With transition-state theory on rev-vdW-DF2, we obtain for a single Bi adatom on one-layer WS₂ (remark: the same calculation in r2SCAN+rVV10 missed its lab check on barriers; a closer site of lower spin may have been missed; the prefactor is assumed, and may be tenfold off; only a scale, as the barrier is under 3 kT) a site-to-site jump frequency per path along the easiest direction at 25 °C of 2.3e+12 s⁻¹, a site-to-site jump frequency per path along the easiest direction at 100 °C of 3.6e+12 s⁻¹, a site-to-site jump frequency per path along the easiest direction at 250 °C of 6.3e+12 s⁻¹ and a site-to-site jump frequency per path along the easiest direction at 400 °C of 9.1e+12 s⁻¹.

Calculations on one adsorbed Ir atom on an Pt(111) substrate with transition-state theory on RPBE with r²SCAN+rVV10's prefactor (remark: the same calculation in r2SCAN+rVV10 missed its lab check on barriers) yield a site-to-site jump frequency per path along the easiest direction at 25 °C of 2.4e+06 s⁻¹, a site-to-site jump frequency per path along the easiest direction at 100 °C of 4e+07 s⁻¹, a site-to-site jump frequency per path along the easiest direction at 250 °C of 1e+09 s⁻¹ and a site-to-site jump frequency per path along the easiest direction at 400 °C of 6e+09 s⁻¹.

With transition-state theory on rev-vdW-DF2 with r²SCAN+rVV10's prefactor, we obtain for a single Ir adatom on graphene under 3% of biaxial tension (remark: the same calculation in r2SCAN+rVV10 missed its lab check on barriers; only a scale, as the barrier is under 3 kT) a site-to-site jump frequency per path along the easiest direction at 25 °C of 1.1e+12 s⁻¹, a site-to-site jump frequency per path along the easiest direction at 100 °C of 1.1e+12 s⁻¹, a site-to-site jump frequency per path along the easiest direction at 250 °C of 1.1e+12 s⁻¹ and a site-to-site jump frequency per path along the easiest direction at 400 °C of 1.1e+12 s⁻¹.

With transition-state theory on r²SCAN+rVV10, we obtain for Ga/anatase TiO₂(101) (single adatom, bare surface) (remark: this method missed its lab check on barriers) a site-to-site jump frequency per path along the easiest direction at 25 °C of 2e+06 s⁻¹, a site-to-site jump frequency per path along the easiest direction at 100 °C of 3.5e+07 s⁻¹, a site-to-site jump frequency per path along the easiest direction at 250 °C of 9.3e+08 s⁻¹ and a site-to-site jump frequency per path along the easiest direction at 400 °C of 5.7e+09 s⁻¹.

Calculations on one adsorbed Si atom on an W(100) substrate with transition-state theory on r²SCAN+rVV10 (remark: this method missed its lab check on barriers; the slab's magnetism may be an artefact) yield a site-to-site jump frequency per path along the easiest direction at 25 °C of 1.1e-23 s⁻¹, a site-to-site jump frequency per path along the easiest direction at 100 °C of 1.9e-16 s⁻¹, a site-to-site jump frequency per path along the easiest direction at 250 °C of 3.2e-08 s⁻¹ and a site-to-site jump frequency per path along the easiest direction at 400 °C of 0.0012 s⁻¹.

With transition-state theory on RPBE with PBEsol's prefactor, we obtain for one adsorbed Rh atom on an Zr(0001) substrate (remark: the same calculation in r2SCAN+rVV10 missed its lab check on barriers; the adatom is metastable, as it's lower once it enters or rearranges the surface; the program warned about an electronic state; the slab's magnetism may be an artefact) a site-to-site jump frequency per path along the easiest direction at 25 °C of 3.4e+06 s⁻¹, a site-to-site jump frequency per path along the easiest direction at 100 °C of 5.3e+07 s⁻¹, a site-to-site jump frequency per path along the easiest direction at 250 °C of 1.2e+09 s⁻¹ and a site-to-site jump frequency per path along the easiest direction at 400 °C of 6.8e+09 s⁻¹.

Calculations on a single Ni atom adsorbed on the pristine β-Mo₂N(001) surface with transition-state theory on RPBE with rev-vdW-DF2's prefactor (remark: the same calculation in r2SCAN+rVV10 missed its lab check on barriers) yield a site-to-site jump frequency per path along the easiest direction at 25 °C of 0.0018 s⁻¹, a site-to-site jump frequency per path along the easiest direction at 100 °C of 1.9 s⁻¹, a site-to-site jump frequency per path along the easiest direction at 250 °C of 5200 s⁻¹ and a site-to-site jump frequency per path along the easiest direction at 400 °C of 420000 s⁻¹.

Calculations on an individual silver atom adsorbed on the (0001) surface of ruthenium under an equibiaxial compressive strain of 1.5% with transition-state theory on RPBE with r²SCAN+rVV10's prefactor (remark: not checked against measurements; only a scale, as the barrier is under 3 kT) yield a site-to-site jump frequency per path along the easiest direction at 25 °C of 1.5e+11 s⁻¹, a site-to-site jump frequency per path along the easiest direction at 100 °C of 2.3e+11 s⁻¹, a site-to-site jump frequency per path along the easiest direction at 250 °C of 3.6e+11 s⁻¹ and a site-to-site jump frequency per path along the easiest direction at 400 °C of 4.6e+11 s⁻¹.

Calculations on one Co atom adsorbed on the Rh(111) slab with an applied equibiaxial tensile strain of 1.5% with transition-state theory on r²SCAN+rVV10 with PBEsol's prefactor (remark: not checked against measurements; the slab's magnetism may be an artefact) yield a site-to-site jump frequency per path along the easiest direction at 25 °C of 1.3e+10 s⁻¹, a site-to-site jump frequency per path along the easiest direction at 100 °C of 3.9e+10 s⁻¹ and a site-to-site jump frequency per path along the easiest direction at 250 °C of 1.4e+11 s⁻¹.

Calculations on a single Co adatom on Mo(110) with Pb in a quarter of its top layer with transition-state theory on r²SCAN+rVV10 (remark: not checked against measurements; the adatom is metastable, as it's lower once it enters or rearranges the surface; the added element's arrangement is assumed) yield a site-to-site jump frequency per path along the easiest direction at 25 °C of 0.00018 s⁻¹, a site-to-site jump frequency per path along the easiest direction at 100 °C of 0.34 s⁻¹, a site-to-site jump frequency per path along the easiest direction at 250 °C of 1900 s⁻¹ and a site-to-site jump frequency per path along the easiest direction at 400 °C of 220000 s⁻¹.

Calculations on one W atom adsorbed on the Ag(111) slab with an applied equibiaxial tensile strain of 3% with transition-state theory on r²SCAN+rVV10 (remark: not checked against measurements; only a scale, as the barrier is under 3 kT) yield a site-to-site jump frequency per path along the easiest direction at 25 °C of 3.6e+11 s⁻¹, a site-to-site jump frequency per path along the easiest direction at 100 °C of 4.5e+11 s⁻¹, a site-to-site jump frequency per path along the easiest direction at 250 °C of 5.8e+11 s⁻¹ and a site-to-site jump frequency per path along the easiest direction at 400 °C of 6.7e+11 s⁻¹.

With transition-state theory on rev-vdW-DF2, we obtain for F/1T-SnS₂ monolayer (single adatom) (remark: the same calculation in r2SCAN+rVV10 missed its lab check on barriers; the program warned about an electronic state; the prefactor is assumed, and may be tenfold off) a site-to-site jump frequency per path along the easiest direction at 25 °C of 820000 s⁻¹, a site-to-site jump frequency per path along the easiest direction at 100 °C of 2.5e+07 s⁻¹, a site-to-site jump frequency per path along the easiest direction at 250 °C of 1.3e+09 s⁻¹ and a site-to-site jump frequency per path along the easiest direction at 400 °C of 1.3e+10 s⁻¹.

With transition-state theory on r²SCAN+rVV10, we obtain for a single Hf adatom on a clean WC(0001) slab terminated by W (remark: this method missed its lab check on barriers) a site-to-site jump frequency per path along the easiest direction at 25 °C of 5.6e+07 s⁻¹, a site-to-site jump frequency per path along the easiest direction at 100 °C of 4.3e+08 s⁻¹, a site-to-site jump frequency per path along the easiest direction at 250 °C of 4.5e+09 s⁻¹ and a site-to-site jump frequency per path along the easiest direction at 400 °C of 1.6e+10 s⁻¹.

With transition-state theory on r²SCAN+rVV10, we obtain for a Sb monomer on bare AlN(101̄0) (remark: this method missed its lab check on barriers) a site-to-site jump frequency per path along the easiest direction at 25 °C of 18 s⁻¹, a site-to-site jump frequency per path along the easiest direction at 100 °C of 3100 s⁻¹, a site-to-site jump frequency per path along the easiest direction at 250 °C of 1.1e+06 s⁻¹ and a site-to-site jump frequency per path along the easiest direction at 400 °C of 2.8e+07 s⁻¹.

With transition-state theory on PBEsol with r²SCAN+rVV10's prefactor, we obtain for one Ga atom adsorbed on a monolayer of h-BN (remark: the same calculation in r2SCAN+rVV10 missed its lab check on barriers; only a scale, as the barrier is under 3 kT) a site-to-site jump frequency per path along the easiest direction at 25 °C of 2.5e+11 s⁻¹, a site-to-site jump frequency per path along the easiest direction at 100 °C of 3.1e+11 s⁻¹, a site-to-site jump frequency per path along the easiest direction at 250 °C of 4e+11 s⁻¹ and a site-to-site jump frequency per path along the easiest direction at 400 °C of 4.6e+11 s⁻¹.

Calculations on a single Al adatom on monolayer MoTe2 with transition-state theory on PBEsol with r²SCAN+rVV10's prefactor (remark: the same calculation in r2SCAN+rVV10 missed its lab check on barriers; the program warned about an electronic state) yield a site-to-site jump frequency per path along the easiest direction at 25 °C of 3.8e+08 s⁻¹, a site-to-site jump frequency per path along the easiest direction at 100 °C of 2.6e+09 s⁻¹, a site-to-site jump frequency per path along the easiest direction at 250 °C of 2.4e+10 s⁻¹ and a site-to-site jump frequency per path along the easiest direction at 400 °C of 8e+10 s⁻¹.

Calculations on a single Pb adatom on bare TiN(111), ending in Ti with transition-state theory on rev-vdW-DF2 (remark: the same calculation in r2SCAN+rVV10 missed its lab check on barriers; the search for paths was incomplete; a saddle lies slightly off the traced path; the program warned about an electronic state) yield a site-to-site jump frequency per path along the easiest direction at 25 °C of 4.5e+10 s⁻¹.

With transition-state theory on PBEsol with r²SCAN+rVV10's prefactor, we obtain for a single Cr adatom on one-layer WSe₂ (remark: the same calculation in r2SCAN+rVV10 missed its lab check on barriers; a closer site of lower spin may have been missed) a site-to-site jump frequency per path along the easiest direction at 25 °C of 5.3e+08 s⁻¹, a site-to-site jump frequency per path along the easiest direction at 100 °C of 3.1e+09 s⁻¹, a site-to-site jump frequency per path along the easiest direction at 250 °C of 2.4e+10 s⁻¹ and a site-to-site jump frequency per path along the easiest direction at 400 °C of 7.3e+10 s⁻¹.

With transition-state theory on PBEsol with r²SCAN+rVV10's prefactor, we obtain for Na adatom/4H-SiC(0001):H (one H on each outermost Si) (remark: the same calculation in r2SCAN+rVV10 missed its lab check on barriers; only a scale, as the barrier is under 3 kT) a site-to-site jump frequency per path along the easiest direction at 100 °C of 1.3e+11 s⁻¹, a site-to-site jump frequency per path along the easiest direction at 250 °C of 3e+11 s⁻¹ and a site-to-site jump frequency per path along the easiest direction at 400 °C of 4.8e+11 s⁻¹.

With transition-state theory on PBEsol with r²SCAN+rVV10's prefactor, we obtain for one adsorbed N atom on an Al(110) substrate (remark: the same calculation in r2SCAN+rVV10 missed its lab check on barriers) a site-to-site jump frequency per path along the easiest direction at 25 °C of 68 s⁻¹, a site-to-site jump frequency per path along the easiest direction at 100 °C of 12000 s⁻¹, a site-to-site jump frequency per path along the easiest direction at 250 °C of 4.6e+06 s⁻¹ and a site-to-site jump frequency per path along the easiest direction at 400 °C of 1.3e+08 s⁻¹.

With transition-state theory on r²SCAN+rVV10, we obtain for a single W adatom on Ta(110) with Ru in a quarter of its top layer (remark: not checked against measurements; the added element's arrangement is assumed) a site-to-site jump frequency per path along the easiest direction at 25 °C of 8.1e-17 s⁻¹, a site-to-site jump frequency per path along the easiest direction at 100 °C of 4.7e-11 s⁻¹, a site-to-site jump frequency per path along the easiest direction at 250 °C of 0.00017 s⁻¹ and a site-to-site jump frequency per path along the easiest direction at 400 °C of 0.75 s⁻¹.

With transition-state theory on RPBE with r²SCAN+rVV10's prefactor, we obtain for one adsorbed Si atom on an Au(111) substrate (remark: the same calculation in r2SCAN+rVV10 missed its lab check on barriers; only a scale, as the barrier is under 3 kT) a site-to-site jump frequency per path along the easiest direction at 400 °C of 3.4e+11 s⁻¹.

Calculations on one adsorbed O atom on an Ir(110) substrate with transition-state theory on r²SCAN+rVV10 with PBEsol's prefactor (remark: this method missed its lab check on barriers; the program warned about an electronic state; the slab's magnetism may be an artefact) yield a site-to-site jump frequency per path along the easiest direction at 25 °C of 0.090 s⁻¹, a site-to-site jump frequency per path along the easiest direction at 100 °C of 67 s⁻¹, a site-to-site jump frequency per path along the easiest direction at 250 °C of 120000 s⁻¹ and a site-to-site jump frequency per path along the easiest direction at 400 °C of 8.1e+06 s⁻¹.

Calculations on one Ti atom adsorbed on the Ni(111) slab with an applied equibiaxial tensile strain of 1.5% with transition-state theory on RPBE (remark: not checked against measurements) yield a site-to-site jump frequency per path along the easiest direction at 25 °C of 2e+10 s⁻¹ and a site-to-site jump frequency per path along the easiest direction at 100 °C of 5.5e+10 s⁻¹.

With transition-state theory on PBEsol, we obtain for a single Ag adatom on bare β-Si3N4(0001) (remark: the same calculation in r2SCAN+rVV10 missed its lab check on barriers; it lies within the top layers, so is no ordinary adatom; the surface is metastable, as it has a lower form; the prefactor is assumed, and may be tenfold off) a site-to-site jump frequency per path along the easiest direction at 25 °C of 0.011 s⁻¹, a site-to-site jump frequency per path along the easiest direction at 100 °C of 13 s⁻¹, a site-to-site jump frequency per path along the easiest direction at 250 °C of 42000 s⁻¹ and a site-to-site jump frequency per path along the easiest direction at 400 °C of 4.1e+06 s⁻¹.

Calculations on one adsorbed W atom on an Nb(100) substrate with transition-state theory on PBEsol with r²SCAN+rVV10's prefactor (remark: the same calculation in r2SCAN+rVV10 missed its lab check on barriers) yield a site-to-site jump frequency per path along the easiest direction at 25 °C of 8.9e-12 s⁻¹, a site-to-site jump frequency per path along the easiest direction at 100 °C of 4.8e-07 s⁻¹, a site-to-site jump frequency per path along the easiest direction at 250 °C of 0.12 s⁻¹ and a site-to-site jump frequency per path along the easiest direction at 400 °C of 120 s⁻¹.

Calculations on a single In adatom on Si(111), with one F on each top Si atom with transition-state theory on PBEsol with r²SCAN+rVV10's prefactor (remark: the same calculation in r2SCAN+rVV10 missed its lab check on barriers; an idealized termination) yield a site-to-site jump frequency per path along the easiest direction at 25 °C of 1e+10 s⁻¹ and a site-to-site jump frequency per path along the easiest direction at 100 °C of 2.7e+10 s⁻¹.

Calculations on a single Ge adatom on bare ZrN(100) with transition-state theory on RPBE with r²SCAN+rVV10's prefactor (remark: the same calculation in r2SCAN+rVV10 missed its lab check on barriers; the program warned about an electronic state) yield a site-to-site jump frequency per path along the easiest direction at 25 °C of 8.3e-12 s⁻¹, a site-to-site jump frequency per path along the easiest direction at 100 °C of 4.8e-07 s⁻¹, a site-to-site jump frequency per path along the easiest direction at 250 °C of 0.13 s⁻¹ and a site-to-site jump frequency per path along the easiest direction at 400 °C of 130 s⁻¹.

With transition-state theory on r²SCAN+rVV10, we obtain for a single Ir adatom on Zn(0001) (remark: this method missed its lab check on barriers; the adatom is metastable, as it's lower once it enters or rearranges the surface; the adatom is partly embedded, or the surface buckles under it; the prefactor is assumed, and may be tenfold off) a site-to-site jump frequency per path along the easiest direction at 25 °C of 0.41 s⁻¹, a site-to-site jump frequency per path along the easiest direction at 100 °C of 230 s⁻¹, a site-to-site jump frequency per path along the easiest direction at 250 °C of 330000 s⁻¹ and a site-to-site jump frequency per path along the easiest direction at 400 °C of 2e+07 s⁻¹.

Calculations on a single Re adatom on Pd(111) with transition-state theory on PBEsol (remark: the same calculation in r2SCAN+rVV10 missed its lab check on barriers; functionals disagree on its spin; only a scale, as the barrier is under 3 kT) yield a site-to-site jump frequency per path along the easiest direction at 100 °C of 2.9e+11 s⁻¹, a site-to-site jump frequency per path along the easiest direction at 250 °C of 6e+11 s⁻¹ and a site-to-site jump frequency per path along the easiest direction at 400 °C of 8.9e+11 s⁻¹.

With transition-state theory on rev-vdW-DF2 with r²SCAN+rVV10's prefactor, we obtain for a single Au adatom on one-layer MoSe₂ (remark: the same calculation in r2SCAN+rVV10 missed its lab check on barriers; only a scale, as the barrier is under 3 kT) a site-to-site jump frequency per path along the easiest direction at 25 °C of 2.3e+10 s⁻¹, a site-to-site jump frequency per path along the easiest direction at 100 °C of 3.6e+10 s⁻¹, a site-to-site jump frequency per path along the easiest direction at 250 °C of 6e+10 s⁻¹ and a site-to-site jump frequency per path along the easiest direction at 400 °C of 7.9e+10 s⁻¹.

With transition-state theory on HSE06//r²SCAN+rVV10 with r²SCAN+rVV10's prefactor, we obtain for a Sb monomer on bare InP(110) (remark: the same calculation in r2SCAN+rVV10 missed its lab check on barriers) a site-to-site jump frequency per path along the easiest direction at 25 °C of 280000 s⁻¹, a site-to-site jump frequency per path along the easiest direction at 100 °C of 6.7e+06 s⁻¹, a site-to-site jump frequency per path along the easiest direction at 250 °C of 2.5e+08 s⁻¹ and a site-to-site jump frequency per path along the easiest direction at 400 °C of 1.9e+09 s⁻¹.